{"compound": "loss of one H atom from adsorbed CCNH to the Ni/Si-terminated NiSi(111) surface, leaving CCN* and H*", "method": "harmonic transition-state theory on rev-vdW-DF2", "remark": "this method missed its lab check on barriers", "log10 of the forward rate coefficient in s⁻¹ at 200 °C": 0.6, "log10 of the forward rate coefficient in s⁻¹ at 300 °C": 2.9, "log10 of the forward rate coefficient in s⁻¹ at 400 °C": 4.5, "log10 of the reverse rate coefficient in s⁻¹ per surface site at 300 °C, for unit coverages of the reacting species": 0.6}
{"compound": "reaction Ir(EtCp)(cod)* → Ir(cyclo[CCH2CH2CHCHCH2CH2CH])(EtCp)* + H* on Ir(111) precovered with 7.4 O per nm²", "system": "1.61 nm² cell, cod: 1,5-cyclooctadiene", "method": "harmonic transition-state theory on r2SCAN+rVV10//rev-vdW-DF2", "remark": "the same calculation in rev-vdW-DF2 missed its lab check on clean surfaces' barriers; includes a transfer of charge that depends on the cell, and is probably overstated; may be too fast, as any rise to the separated fragments isn't counted", "log10 of the forward rate coefficient in s⁻¹ at 200 °C": 2.8, "log10 of the forward rate coefficient in s⁻¹ at 300 °C": 4.6, "log10 of the forward rate coefficient in s⁻¹ at 400 °C": 5.9}